formula & symmetry & functional & remark & result \\
\hline
Mn(BF$_{4}$)F & C2/c & r2SCAN+U shifted to the HSE06 gap & - & n$_{b}$(589 nm) 1.38; refractive index n at 589 nm for polarisation normal to (100) 1.38; refractive index at 589 nm for light polarized along c 1.40 \\
ThGe$_{2}$ (thorium digermanide) & Cmmm & r2SCAN & - & resistivity × MFP, worst axis 60.2 ×10⁻¹⁶ Ω m² \\
La$_{2}$Ni$_{3}$AuSb$_{4}$ & P$\bar{4}$m2 & r2SCAN & - & bare conduction-electron plasma energy E$_{p}$ 3.27 eV; minimum unscreened ħω_p over polarizations 2.91 eV; lowest plasmon energy 14.39 eV; solar absorptance α$_{s}$ (opaque) 46 %; VLT (10 nm film) 28 %; hyperbolic spectral bandwidth Δ(ħω) 0.00 eV \\
NaTlPaCl$_{6}$ & P$\bar{3}$1c & r2SCAN+rVV10 & - & splitting between the top valence band and the next same-spin band 0.00 eV; magnitude of the VBM offset between spin channels 2.16 eV \\
Y2Ni3Cu & P63/mmc & r2SCAN & - & average net Bader charge per Y atom 1.48 e; average net Bader charge per Ni atom -0.78 e; average net Bader charge per Cu atom -0.61 e \\
Nb$_{2}$AuAl & P4/mmm & r2SCAN & - & Nb 4d projected DOS at the Fermi level (states/eV per Nb atom) 0.92; Au 5d projected DOS at the Fermi level (states/eV per Au atom) 0.17; Al 3p projected DOS at the Fermi level (states/eV per Al atom) 0.20 \\
RbNaZn$_{2}$Sb$_{2}$ & P$\bar{3}$m1 & r2SCAN+rVV10 & - & electron occupation of the 4p subshell per rubidium atom 6.0; centre of gravity of the occupied Rb 4p states with respect to the top of the valence band -11.96 eV; electron occupation of the 3d subshell per zinc atom 10; centre of gravity of the occupied Zn 3d states with respect to the top of the valence band -7.38 eV; electron occupation of the 5s subshell per antimony atom 1.8; centre of gravity of the occupied Sb 5s states with respect to the top of the valence band -9.13 eV \\
La$_{2}$Cu$_{3}$Au & Fmmm & r2SCAN & - & plasma frequency 4.52 eV; root mean square (RMS) electron velocity on the Fermi surface 5.38 ×10⁵ m/s; product of resistivity and mean free path 13.7 ×10⁻¹⁶ Ω m²; lowest plasma frequency ω$_{p}$ 3.80 eV; maximum plasma frequency 4.97 eV; ρ × λ (best axis) 11.7 ×10⁻¹⁶ Ω m² \\
Rb$_{2}$NiFeSe$_{4}$ & Fddd & r2SCAN & - & Curie transition temperature 387 K; mean-field critical temperature 755 K; θ$_{CW}$ 755 K; bandwidth of spin-wave excitations 363 meV; spin wave stiffness D 732 meV Å²; A$_{exch}$ 2.6 pJ/m \\
YCo2Sb2 & I4/mmm & r2SCAN & - & slope of ln(magnetic moment) vs. ln(volume) 1.14; bulk modulus of elasticity 107 GPa \\
ordered Sr$_{0.5}$Ca$_{0.5}$Si & Amm2 & r2SCAN & - & shear modulus G 36.2 GPa; tensile modulus 87.6 GPa; Poisson coefficient 0.21; mass density 2.96 g/cc; bulk modulus of elasticity 50.1 GPa; universal anisotropy 0.25 \\
Ba3Fe2ZrO8 & P-3m1 & r2SCAN+U & - & volume 16.0 Å^3/atom \\
Na$_{2}$V$_{3}$Br$_{8}$ & R$\bar{3}$m & r2SCAN+U+rVV10 & - & electric field gradient V$_{zz}$ at Na -0.54 ×10²¹ V/m²; Na-site field-gradient asymmetry parameter 0.06; absolute value of the nuclear quadrupole coupling constant of sodium 1.35 MHz; highest nuclear quadrupole resonance frequency of sodium 0.674 MHz; electric field gradient V$_{zz}$ at V 0.72 ×10²¹ V/m²; V-site field-gradient asymmetry parameter 0.10 \\
CaPdCu$_{2}$Ga$_{4}$ & R$\bar{3}$m & r2SCAN & metallic, and in good metals electrons carry most of the heat & ratio of bulk modulus to shear modulus 2.21; longitudinal acoustic velocity 4.35 km s⁻¹; transverse sound velocity 2.31 km s⁻¹; v$_{m}$ 2.58 km s⁻¹; Debye temperature 298 K; minimum phonon thermal conductivity 0.75 W/m-K \\
La$_{2}$Al$_{2}$GeS$_{8}$ & Cmc2$_{1}$ & r2SCAN & - & ratio of bulk modulus to shear modulus 2.04; longitudinal acoustic velocity 4.88 km s⁻¹; transverse sound velocity 2.66 km s⁻¹; v$_{m}$ 2.96 km s⁻¹; Debye temperature 311 K; minimum phonon thermal conductivity 0.70 W/m-K \\
CsAg$_{2}$AlF$_{6}$ & R$\bar{3}$ & r2SCAN shifted to the HSE06 gap & - & absorption threshold for vertical transitions at α = 1 μm⁻¹ 5.34 eV; theoretical absorption onset relative to the band gap 0.71 eV; absorption threshold for vertical transitions at α = 10 μm⁻¹ 7.36 eV; α$_{direct}$ at λ = 589 nm 0.00 per μm; theoretical maximum power conversion efficiency of a 0.5 μm thick solar cell from direct absorption 0.0 % \\
Bi$_{5}$V$_{2}$O$_{12}$ & C2 & r2SCAN+U shifted to the HSE06 gap & - & theoretical absorption onset relative to the band gap 0.01 eV; absorption threshold for vertical transitions at α = 10 μm⁻¹ 3.19 eV; α$_{direct}$ at λ = 589 nm 0.00 per μm; theoretical maximum power conversion efficiency of a 0.5 μm thick solar cell from direct absorption 10.5 % \\
Ti$_{3}$NbIr & P$\bar{1}$ & r2SCAN & - & plasma frequency 3.20 eV; root mean square (RMS) electron velocity on the Fermi surface 2.51 ×10⁵ m/s; product of resistivity and mean free path 13.1 ×10⁻¹⁶ Ω m²; lowest plasma frequency ω$_{p}$ 2.78 eV; maximum plasma frequency 3.69 eV; ρ × λ (best axis) 10.2 ×10⁻¹⁶ Ω m² \\
ScAgAs2 & P4/nmm & r2SCAN & - & wavelength of the dip in R(λ) 470 nm; minimum reflectance of the dip 46 % \\
Ca3MgTe4 & P4/mmm & r2SCAN+rVV10 & - & bulk modulus B$_{0}$ 43 GPa \\
Ti4CrMn5 & P4/mmm & r2SCAN & - & formation energy -0.10 eV atom⁻¹ \\
Hf$_{6}$NiP$_{2}$ & P$\bar{6}$2m & r2SCAN & - & CIELAB lightness 77; CIELAB a* 3; yellowness (b*) 3; chroma C* 4 \\
SrSnSb & P4/nmm & r2SCAN+rVV10 & - & formation energy -0.72 eV atom⁻¹ \\
Y6BiS4 & Cmcm & r2SCAN & - & hyperbolic spectral bandwidth Δ(ħω) 0.00 eV; average imaginary part of the interband relative permittivity (800–2500 nm) 36 \\